First-principles data

LaCuAs [P6_3/mmc], using the LaAgAs cell parameters by hybrid DFT (HSE06) -> density of electronic states g(E) within roughly 0.2 eV on either side of the Fermi level 0.772 states/eV per atom
CoB2 (cobalt diboride) [P6_3/mmc] by OFR2 -> density of electronic states g(E) within roughly 0.2 eV on either side of the Fermi level 0.408 states/eV per atom
Ta4W2Mo3 [P-3m1] by DFT (PBEsol) -> density of electronic states g(E) within roughly 0.2 eV on either side of the Fermi level 0.566 states/eV per atom, Voigt–Reuss–Hill shear modulus 106.3 GPa, VRH Young's modulus 280.3 GPa, stiffness matrix element C11 391.3 GPa, stiffness matrix element C12 189.3 GPa, stiffness matrix element C13 193.8 GPa
Ti2PtS4Se2 [P3m1] by vdW-DF3-opt1 -> density of electronic states g(E) within roughly 0.2 eV on either side of the Fermi level 0.253 states/eV per atom
Ag2PS4 [I-42m] by WC -> density of electronic states g(E) within roughly 0.2 eV on either side of the Fermi level 0.539 states/eV per atom
TiRhCuSi2 [I-4m2], using the ZrRhCuSi2 cell parameters by revTPSS -> density of electronic states g(E) within roughly 0.2 eV on either side of the Fermi level 0.549 states/eV per atom
Ba2SrRuO6 [I4/m], ε_biax = -0.5% in the (001) plane by DFT (PBEsol) (remark: not the ground state) -> density of electronic states g(E) within roughly 0.2 eV on either side of the Fermi level 0.531 states/eV per atom, DOS spin polarization near EF 89.61 %, maximum spin magnetic moment on a single atom 1.049 Bohr magnetons, strain energy 0.394 meV per atom, average of the two in-plane principal stresses (tension taken as positive) -0.969 GPa
MgZr2Pd3 [P4/mmm] by hybrid DFT (HSE06) -> density of electronic states g(E) within roughly 0.2 eV on either side of the Fermi level 0.591 states/eV per atom
LaAgZn2 [F-43m] by LDA+SOC -> density of electronic states g(E) within roughly 0.2 eV on either side of the Fermi level 0.452 states/eV per atom, average electron speed at the Fermi level 4.745 10⁵ m/s
ZrNbRe2 [P4/mmm], [100]–[001] shear strain: +1.12% by HSEsol -> density of electronic states g(E) within roughly 0.2 eV on either side of the Fermi level 0.471 states/eV per atom, average electron speed at the Fermi level 6.326 10⁵ m/s, strain energy 0.533 meV per atom, shear component of the stress tensor 0.971 GPa
YPt5Al2 [I4/mmm] by DFT (PBEsol) -> density of electronic states g(E) within roughly 0.2 eV on either side of the Fermi level 0.213 states/eV per atom, Voigt–Reuss–Hill shear modulus 77.74 GPa, VRH Young's modulus 206.0 GPa, stiffness matrix element C11 280.6 GPa, stiffness matrix element C12 153.0 GPa, stiffness matrix element C13 158.5 GPa
SrAg2Al3 [P6/mmm], using the SrPd2Al3 cell parameters by SG4 -> density of electronic states g(E) within roughly 0.2 eV on either side of the Fermi level 0.285 states/eV per atom